a-SiCN:H with 39 at.% H (modeled as Si36N22C28H54), reaction Si-CH3 + NH3 → Si-NH2 + CH4 of one molecule with one Si-CH3 bond, for one 1.86 Å Si–C bond selected for low transition-state energy, attacked Si coordinated by 2 N and 2 C, leaving C by 3 H and 1 Si, at 110°, 111° and 112° to the breaking bond; r²SCAN+rVV10 (remark: barely checked against measurements; the glass is a bond-switching model; probably about 0.2 eV too low, to judge by coupled cluster on molecules); transition-state energy relative to the gas-phase molecule and pristine glass: 1.67 eV; barrier to reaction from the molecule's energetically most favourable state beside the bond: 2.05 eV
B in place of one Al atom 5.5 Å below the Al-terminated γ-TiAl(110) surface, indices of the four-atom cell; RPBE on rescaled rev-vdW-DF2 geometries (remark: the same calculation in rev-vdW-DF2 missed its lab check on pure metals); substitution energy E_sub with BH3 gas minus 3/2 H2 as the B reservoir and solid Al as the Al reservoir: 0.87 eV
amorphous SiO2 with 4.1 OH per nm², Mo(CO)6 adsorbed on a full inhibitor layer of trimethoxy(phenyl)silane (bound by SiPh(OMe)3 + H* → SiC8H11O2* + CH4O; 2.1 per nm²), 1.45 nm² cell; transition-state theory on optB88-vdW//r²SCAN+rVV10 (remark: not checked against measurements; one patch of a glass that a learned potential made; the slab has a lower form; with estimated vibrations); Arrhenius activation energy Ea,des for desorption of the intact molecule, T = 250 °C: 0.70 eV; log10 k_des (k_des in s⁻¹) for desorption of the intact molecule at 150 °C: 8.0; log10 k_des (k_des in s⁻¹) for desorption of the intact molecule at 250 °C: 9.7; log10 k_des (k_des in s⁻¹) for desorption of the intact molecule at 350 °C: 10.7
gallium monoarsenide, Ni at an interstitial site (Ni_i), charge q = 0, n_def = 1×10²⁰ cm⁻³; HSE06 (partly with r²SCAN force constants) + T-matrix and Boltzmann transport (remark: the same calculation in r2SCAN missed its lab check); κph at 300 K for a 20 nm phonon-boundary scattering length: 5.68 W/m·K; κph at 300 K for a 100 nm phonon-boundary scattering length: 10.8 W/m·K; κph at 300 K for a 1000 nm phonon-boundary scattering length: 18.8 W/m·K
Gd-substituted m-phase ZrO2 (P21/c) with a Gd cation fraction of 12.5% and a compensating O-vacancy fraction of 3.12%, coherent with the (111) plane of the polar phase at +2% biaxial strain, in its own most stable orientation, one SQS supercell (Zr28Gd4O62); DFT (LDA) (remark: not checked against measurements); minimum pseudocubic lattice parameter: 4.999 Å; intermediate pseudo-cubic cell parameter: 5.113 Å; length of the longest pseudocubic cell edge: 5.322 Å
surface reaction SiCl2I2_ads → SiCl2I_ads + I_ads on tetragonal MoSi2(110) terminated by both Mo and Si atoms; optB88-vdW//rev-vdW-DF2 (remark: the same calculation in rev-vdW-DF2 missed its lab check; the barrier may be too low, as DFT didn't follow the whole path); activation energy from the adsorbed reactant: 0.27 eV; transition-state energy referenced to the vapour-phase reactant: -2.52 eV
perovskite KTaO3, (001) film at +2% biaxial strain, space group Amm2, pseudocubic axes a ≤ b; DFT-PBEsol (remark: not checked against measurements); lattice parameter a: 4.066 Å; b-axis lattice constant: 4.066 Å; lattice parameter c: 3.951 Å; V/f.u.: 65.33 Å³; mean angle subtended at a shared anion by adjacent octahedral cations: 173.6 °
an isolated pair of neutral Ca and Se atoms, lowest electronic state found, relative to the separate atoms; scalar-relativistic r²SCAN (remark: not checked against measurements); E_int at R = 0.25 Å: 7494.1 eV; E_int at R = 0.3 Å: 4872.7 eV; E_int at R = 0.35 Å: 3355.6 eV; E_int at R = 0.4 Å: 2412.9 eV; E_int at R = 0.45 Å: 1728.3 eV; E_int at R = 0.5 Å: 1240.7 eV
reaction cyclo[CH2CH2CH2CH2CH2]* → cyclo[CH2CH2CH2CH2CH]* + H* on Mo/N-terminated β-Mo2N(001); optB88-vdW//rev-vdW-DF2 (remark: the same calculation in rev-vdW-DF2 missed its lab check); activation energy from the adsorbed reactant: 0.78 eV; transition-state energy referenced to the vapour-phase reactant: 0.05 eV
amorphous In-Ga-Zn oxide (In:Ga:Zn = 4:2:3), O atom (neighbours Ga at 1.82 Å (which has 3 O), Zn at 1.93 Å (4 O), Zn at 1.93 Å (4 O); 2.76 Å from the defect) at an O vacancy (charge +1; the missing O was bonded to 1 In, 1 Ga and 1 Zn; nearest metals Ga at 1.7 Å, In at 2.3 Å, Zn at 2.4 Å, In at 2.9 Å and Zn at 3.2 Å); HSE06 on r²SCAN geometries (remark: not checked against measurements; a learned potential made the glass; it may ionize in a larger cell; this form is never the stable one in HSE06); ¹⁷O isotropic hyperfine coupling constant: -66.6 MHz; ¹⁷O hyperfine principal value (smallest in magnitude): -57.1 MHz; intermediate-magnitude principal component of the oxygen-17 hyperfine interaction: -57.6 MHz; principal value of A(¹⁷O) with the largest magnitude: -85.2 MHz
In-Ga-Zn oxide (amorphous, 2:1:1 metal atomic ratio), O atom (neighbours Ga at 1.84 Å (which has 4 O), Zn at 1.92 Å (4 O), In at 2.17 Å (6 O), In at 2.59 Å (5 O); 2.63 Å from the defect) at an O vacancy (charge 0; the missing O was bonded to 2 In and 1 Ga; nearest metals In at 1.6 Å, In at 1.8 Å, In at 2.7 Å, Ga at 2.8 Å and Ga at 3.4 Å); HSE06 on r²SCAN geometries (remark: such values missed their lab check; a learned potential made the glass); ¹⁷O C_Q: -2.27 MHz; ηQ: 0.83
Si(100)(2×1) with 0.5 ML OH and 0.5 ML H paired on each dimer, with OH confined to one side of the row, surface O atom (bonded to Si, and to Hf of the adsorbate; level with the adsorbate-free surface's top heavy atom) beside the adsorbed product of the step O-H* + HfCl4 → O-HfCl3* + HCl, surface coverage 0.85 nm⁻²; r²SCAN+rVV10 (remark: the product may have lower forms); r(O-Si): 1.65 Å; distance from surface O to the bonded Hf atom of the adsorbate: 1.92 Å